Calculations on MgZnO2 (Pmc21) with 6.25% of the Zn sites occupied by Sb (1.3×10²¹ cm⁻³) (ordered alloy, charge-neutral dopants repeated periodically, cell at the pristine-host r2SCAN lattice, dopant site symmetry m (Cs), spin-orbit omitted) with r2SCAN meta-GGA (remark: not checked against measurements; another form is close in energy, and other methods may prefer it; one dopant per cell can't show mixed charge states) yield a number of conduction-band electrons per donor of 1.
With TASK on r²SCAN geometries, we obtain for heavily doped InAs (F-43m) with 1.56% substitution of In by Pb ([Pb] = 2.8×10²⁰ cm⁻³) (periodic doping, neutral charge state, lattice vectors held at pristine r2SCAN+rVV10 values, SOC off) (remark: not checked against measurements; one dopant per cell can't show mixed charge states; dopant states pin the Fermi level, so the carrier count is an estimate) a number of conduction-band electrons per donor of 0.10.
With r2SCAN meta-GGA, we obtain for heavily titanium-doped ZnO (P63mc, 6.25% of the zinc replaced, 2.6×10²¹ dopant atoms/cm³) (neutral dopants in periodic images, cell of undoped host at r2SCAN, Cs, no SOC) (remark: not checked against measurements; another form is close in energy, and other methods may prefer it; one dopant per cell can't show mixed charge states) a number of conduction-band electrons per donor of 1.
Calculations on heavily doped GaP (F-43m) with 1.56% substitution of P by S ([S] = 3.9×10²⁰ cm⁻³) (periodically repeated neutral dopants, lattice constants fixed at the undoped r2SCAN values, no SOC) with r2SCAN meta-GGA (remark: not checked against measurements) yield a number of conduction-band electrons per donor of 1.
Calculations on heavily doped AlAs (F-43m) with 1.56% substitution of Al by Si ([Si] = 3.4×10²⁰ cm⁻³) (periodically repeated neutral dopants, lattice constants fixed at the undoped r2SCAN values, no SOC) with LAK on r²SCAN geometries (remark: not checked against measurements) yield a number of conduction-band electrons per donor of 1.
With TASK on r²SCAN geometries, we obtain for heavily doped BP (F-43m) with 1.56% substitution of B by Si ([Si] = 6.7×10²⁰ cm⁻³) (periodically repeated neutral dopants, lattice constants fixed at the undoped r2SCAN values, no SOC) (remark: not checked against measurements) a number of conduction-band electrons per donor of 1.
Calculations on heavily germanium-doped ZnO (P63mc, 2.78% of the zinc replaced, 1.2×10²¹ dopant atoms/cm³) (non-SOC calculation, ordered array of charge-neutral dopants, undoped r2SCAN cell parameters, dopant point group 3m) with r2SCAN meta-GGA (remark: not checked against measurements; another form is close in energy, and other methods may prefer it) yield a number of conduction-band electrons per donor of 2.